Simulation summary

CaAlO(BO3) in Ccc2, Va_Ca^{0}, calcium-rich environment
functional: r2SCAN
E_form: 11.35 eV

Mo3Al4Ge2 in C2, Va_Mo^{0}, molybdenum-rich environment
functional: r2SCAN
E_form: 2.28 eV

CdIn4Sb4S in R3m, Va_S^{0}, sulfur-rich environment
functional: r²SCAN+rVV10
E_form: 2.32 eV

CaGe2O5 in P-1, Va_Ca^{0}, calcium-rich environment
functional: r2SCAN
E_form: 10.52 eV

Cd2GeTe4 in I-4, Va_Te^{0}, tellurium-rich environment
functional: r2SCAN
E_form: 1.59 eV

Sr2AlWO6 in Fm-3m, Va_O^{0}, oxygen-rich environment
functional: r2SCAN
E_form: 6.24 eV

La3Ru2B2N3 in I4/mmm, Va_N^{0}, nitrogen-rich environment
functional: r2SCAN
E_form: 2.65 eV

CaPtCd in Pnma, Va_Ca^{0}, calcium-rich environment
functional: r2SCAN
E_form: 3.11 eV

Ca2RhIrO6 in P21/c, Va_O^{0}, oxygen-rich environment
functional: r2SCAN
E_form: 3.48 eV

LiLaBi2 in P4/nmm, Va_Bi^{0}, bismuth-rich environment
functional: r²SCAN+rVV10
E_form: 1.11 eV

tetragonal Cu2S, Va_Cu^{0}, copper-rich environment
functional: r2SCAN
E_form: 0.21 eV

Ca2TiO4 in I4/mmm, neutral O vacancy, O-rich
functional: r2SCAN
E_form: 4.27 eV

ordered Mg0.75Hg0.25Te in I-42m, Va_Te^{0}, tellurium-rich environment
functional: r²SCAN+rVV10
E_form: 2.59 eV

BaMgCdSe3 in Cmcm, neutral Se vacancy, Se-rich
functional: r²SCAN+rVV10
E_form: 2.35 eV

CaHf4N6 in Cmcm, Va_N^{0}, nitrogen-rich environment
functional: r2SCAN
E_form: 2.46 eV

Ag2ZnSiO4 in Pc, Va_Zn^{0}, zinc-rich environment
functional: r2SCAN
E_form: 5.25 eV